DFT results

compound, method, remark, result
single Ni adatom at a close-packed step on vicinal Pt(100), transition-state theory on RPBE with r²SCAN+rVV10's prefactor, the same calculation in r2SCAN+rVV10 missed its lab check on barriers, rate constant k(25 °C) per path for hops along the step's lower edge 150 s⁻¹; rate constant k(100 °C) per path for hops along the step's lower edge 20000 s⁻¹; rate constant k(250 °C) per path for hops along the step's lower edge 5.1e+06 s⁻¹; rate constant k(400 °C) per path for hops along the step's lower edge 1.1e+08 s⁻¹
"single nickel adatom at the B-type step edge, with its triangular microfacet, on osmium (0001)", transition-state theory on PBEsol with r²SCAN+rVV10's prefactor, the same calculation in r2SCAN+rVV10 missed its lab check on barriers, rate constant k(25 °C) per path for hops along the step's lower edge 230 s⁻¹; rate constant k(100 °C) per path for hops along the step's lower edge 18000 s⁻¹; rate constant k(250 °C) per path for hops along the step's lower edge 2.7e+06 s⁻¹; rate constant k(400 °C) per path for hops along the step's lower edge 4.2e+07 s⁻¹
a single Rh adatom at an A step (with a square microfacet) of Au(111), transition-state theory on PBEsol with r²SCAN+rVV10's prefactor, "the same calculation in r2SCAN+rVV10 missed its lab check on barriers; the adatom is metastable, as it's lower once it enters or rearranges the surface", rate constant k(25 °C) per path for hops along the step's lower edge 0.035 s⁻¹; rate constant k(100 °C) per path for hops along the step's lower edge 23 s⁻¹; rate constant k(250 °C) per path for hops along the step's lower edge 38000 s⁻¹; rate constant k(400 °C) per path for hops along the step's lower edge 2.3e+06 s⁻¹
"single tungsten adatom at an A-type step, with its square microfacet, on Pd(111)", transition-state theory on PBEsol, "the same calculation in r2SCAN+rVV10 missed its lab check on barriers; the adatom is metastable, as it's lower once it enters or rearranges the surface", rate constant k(25 °C) per path for hops along the step's lower edge 8.1e-05 s⁻¹; rate constant k(100 °C) per path for hops along the step's lower edge 0.18 s⁻¹; rate constant k(250 °C) per path for hops along the step's lower edge 1100 s⁻¹; rate constant k(400 °C) per path for hops along the step's lower edge 150000 s⁻¹
single Sn adatom at a close-packed step on vicinal Ag(100), transition-state theory on r²SCAN+rVV10, this method missed its lab check on barriers, rate constant k(25 °C) per path for hops along the step's lower edge 7.7e+06 s⁻¹; rate constant k(100 °C) per path for hops along the step's lower edge 9.6e+07 s⁻¹; rate constant k(250 °C) per path for hops along the step's lower edge 1.7e+09 s⁻¹; rate constant k(400 °C) per path for hops along the step's lower edge 8.4e+09 s⁻¹
single Pt adatom at a close-packed step on vicinal Ta(110), transition-state theory on RPBE with PBEsol's prefactor, the same calculation in r2SCAN+rVV10 missed its lab check on barriers, rate constant k(25 °C) per path for hops along the step's lower edge 510 s⁻¹; rate constant k(100 °C) per path for hops along the step's lower edge 42000 s⁻¹; rate constant k(250 °C) per path for hops along the step's lower edge 6.3e+06 s⁻¹; rate constant k(400 °C) per path for hops along the step's lower edge 1e+08 s⁻¹
a single Mn adatom at an A step (with a square microfacet) of Zn(0001), transition-state theory on PBEsol with r²SCAN+rVV10's prefactor, "the same calculation in r2SCAN+rVV10 missed its lab check on barriers; the adatom is metastable, as it's lower once it enters or rearranges the surface; only a scale, as the barrier is under 3 kT", rate constant k(250 °C) per path for hops along the step's lower edge 2.7e+11 s⁻¹; rate constant k(400 °C) per path for hops along the step's lower edge 4.6e+11 s⁻¹
"a single Ru adatom at a B step (with a triangular microfacet), with Ni in every third site of its edge, of Ru(0001)", transition-state theory on RPBE with PBEsol's prefactor, the same calculation in r2SCAN+rVV10 missed its lab check on barriers; functionals disagree on its spin; the added element's arrangement is assumed, rate constant k(25 °C) per path for hops along the step's lower edge 8.5 s⁻¹; rate constant k(100 °C) per path for hops along the step's lower edge 1500 s⁻¹; rate constant k(250 °C) per path for hops along the step's lower edge 570000 s⁻¹; rate constant k(400 °C) per path for hops along the step's lower edge 1.5e+07 s⁻¹
"single platinum adatom at the B-type step edge, with its triangular microfacet, on titanium (0001)", transition-state theory on RPBE with PBEsol's prefactor, the same calculation in r2SCAN+rVV10 missed its lab check on barriers, rate constant k(25 °C) per path for hops along the step's lower edge 3e+09 s⁻¹; rate constant k(100 °C) per path for hops along the step's lower edge 1.1e+10 s⁻¹; rate constant k(250 °C) per path for hops along the step's lower edge 4.4e+10 s⁻¹